Simulation summary

CCSD(T)//ωB97X-D3(BJ) predicts that the gas-phase dissociative ionization e⁻ + Si(NHtBu) → Si⁺ + NHtBu + 2 e⁻ (remark: not checked against measurements) has a thermodynamic threshold (T = 0 K) of 12.29 eV.
ωB97M-V/SMD//B3LYP-D4 with 12 explicit outer waters and a learned potential's vibrations gives the aqueous conversion of C4H5O6⁻ (singlet, protonated at alcohol O ×2 and carboxyl O) to C4H5O6⁻ (singlet, closed by a hydrogen bond from an acidic OH to another of its oxygens, protonated at alcohol O ×2 and carboxyl O) (ligand, in any protonation state: L-tartrate) (remark: not checked against measurements; unsure by about 10 kJ/mol) a ΔG°(25 °C) of 14.0 kJ/mol.
r²SCAN-D4/SMD//B3LYP-D4 with 12 explicit outer waters gives the aqueous half-reaction [Pt(OH)5(H2O)]⁻ + 2 H⁺ + 2 e⁻ ⇌ [Pt(OH)3(H2O)]⁻ + 2 H2O (remark: the method's mean absolute error on like measurements is 0.30 V) a standard electrode potential vs SHE of 0.57 V.
CCSD(T)//ωB97X-D3(BJ) gives the SiF(OSiH<sub>3</sub>)⁻ + F dissociation channel of electron attachment to an isolated SiF<sub>2</sub>(OSiH<sub>3</sub>) molecule (remark: not checked against measurements) a thermodynamic threshold (T = 0 K) of 4.35 eV.